First-principles data

Q: What does PBEsol give for the (100) surface of Pd₇SnGe₂ (I4/mmm) (thickness t = 4.0 Å) (remark: doubtful)?
A: The DOS near E_F (about ±0.2 eV) is 0.472 states/eV per atom.

Q: What does LDA give for Ru₂AgCu₃ (Amm2)?
A: The DOS near E_F (about ±0.2 eV) is 1.111 states/eV per atom.

Q: What does v2-sregTM give for the (110) surface of ThSb (Pm-3m) (13.5 Å film)?
A: The DOS near E_F (about ±0.2 eV) is 0.991 states/eV per atom.

Q: What does r2SCAN give for the (001) surface of Ca8PN4 (F-43m) (15.7 Å film)?
A: The DOS near E_F (about ±0.2 eV) is 0.226 states/eV per atom.

Task: estimate the HSE06 result for the (110) surface of Zr₄TiC₅ (I4/mmm) (thickness t = 9.2 Å).
Answer: DOS near E_F (about ±0.2 eV) 0.095 states/eV per atom

Q: What does r²SCAN+SOC give for the (001) surface of Pd₆Au₅In (Immm) (thickness t = 12.5 Å)?
A: The DOS near E_F (about ±0.2 eV) is 0.392 states/eV per atom.

Task: estimate the vdW-DF result for a (110)-oriented film of CaLaCuGa (thickness ~10 Å, Mg replacing the outermost Ca atoms).
Answer: DOS near E_F (about ±0.2 eV) 0.623 states/eV per atom

Q: What does LDA give for the (100) surface of Ag₄Al (I4/m) (thickness t = 9.5 Å) (remark: doubtful)?
A: The DOS near E_F (about ±0.2 eV) is 0.313 states/eV per atom.

Q: What does HSE03 give for the (010) surface of Sc₃As₂S (Immm) (thickness t = 5.3 Å)?
A: The DOS near E_F (about ±0.2 eV) is 0.318 states/eV per atom.

Task: estimate the mTASK result for a (100)-oriented film of MgSnP (thickness: approx. 9 Å, indexing: ordered cell, substitution: Cd for outermost Mg) (remark: doubtful).
Answer: DOS near E_F (about ±0.2 eV) 0.277 states/eV per atom

Q: What does WC give for a (111)-oriented film of YbIn₃ (with a thickness of about 8 Å) (remark: doubtful)?
A: The DOS near E_F (about ±0.2 eV) is 0.921 states/eV per atom.

Task: estimate the MS-B86bl result for HfZrAg (P4/mmm).
Answer: DOS near E_F (about ±0.2 eV) 0.462 states/eV per atom